DFT results

We ran GGA-PBEsol on neutral Vac_Sb (site 3 of 3) in monoclinic Ga2Al4As2PSb3 (Pm, No. 6) (calculated in a cell of 48 atoms) and found that its avg. 1NN radial relaxation around the defect (+ outward, − inward) is -0.502 Å and its maximum host-atom displacement is 0.717 Å.
When neutral In_Al (next to 2 As, 2 P and 2 Sb) in orthorhombic Al3InPAs2Sb (Amm2, No. 38) (calculated in a cell of 32 atoms) is calculated with r²SCAN, the avg. 1NN radial relaxation around the defect (+ outward, − inward) is 0.137 Å and the maximum host-atom displacement is 0.174 Å.
When a neutral Ga-on-Sb antisite (next to 3 Al and 1 Ga) in GaAl5As4Sb2 (P1) (24-atom cell) is calculated with GGA-PBEsol, the avg. 1NN radial relaxation around the defect (+ outward, − inward) is -0.095 Å and the maximum host-atom displacement is 0.145 Å.
We ran r2SCAN+D3(BJ) on neutral Vac_Ga (site 2 of 4) in trigonal Ga4Te3Se (P3m1, No. 156) (calculated in a cell of 32 atoms) and found that its avg. 1NN radial relaxation around the defect (+ outward, − inward) is -0.515 Å and its maximum host-atom displacement is 1.211 Å.
We ran GGA-PBEsol on a neutral Ga vacancy in wurtzite GaN (P63mc) (36-atom cell) and found that its avg. 1NN radial relaxation around the defect (+ outward, − inward) is 0.186 Å and its maximum host-atom displacement is 0.198 Å.
When neutral Ge_Pd (site 1 of 2) in orthorhombic PdNiGe (Pmn21, No. 31) (calculated in a cell of 24 atoms) is calculated with GGA-PBEsol, the avg. 1NN radial relaxation around the defect (+ outward, − inward) is 0.004 Å and the maximum host-atom displacement is 0.208 Å.
When neutral W_Ir in orthorhombic NbWIr2O8 (Cmmm, No. 65) (calculated in a cell of 24 atoms) is calculated with GGA-PBEsol, the avg. 1NN radial relaxation around the defect (+ outward, − inward) is -0.053 Å and the maximum host-atom displacement is 0.156 Å.
We ran GGA-PBEsol on neutral Vac_Mn in hexagonal barium manganese trioxide (P63mc, No. 186) (calculated in a cell of 30 atoms) and found that its avg. 1NN radial relaxation around the defect (+ outward, − inward) is 0.192 Å and its maximum host-atom displacement is 0.315 Å.
When neutral Vac_Al (site 1 of 2) in dhcp aluminium (P63/mmc, No. 194) (calculated in a cell of 36 atoms) is calculated with r²SCAN, the avg. 1NN radial relaxation around the defect (+ outward, − inward) is -0.029 Å and the maximum host-atom displacement is 0.035 Å.
We ran GGA-PBE on a neutral Ge vacancy in Fe3Ge (Pm-3m) (32-atom cell) and found that its avg. 1NN radial relaxation around the defect (+ outward, − inward) is -0.052 Å and its maximum host-atom displacement is 0.052 Å.
We ran GGA-PBE on a neutral Sb vacancy in BaCd2Sb2 (P-3m1) (30-atom cell) and found that its avg. 1NN radial relaxation around the defect (+ outward, − inward) is -0.269 Å and its maximum host-atom displacement is 0.681 Å.
When neutral N_C in rhombohedral Hf2Ti3CN4 (R3m, No. 160) (calculated in a cell of 40 atoms) is calculated with r²SCAN, the avg. 1NN radial relaxation around the defect (+ outward, − inward) is 0.013 Å and the maximum host-atom displacement is 0.026 Å.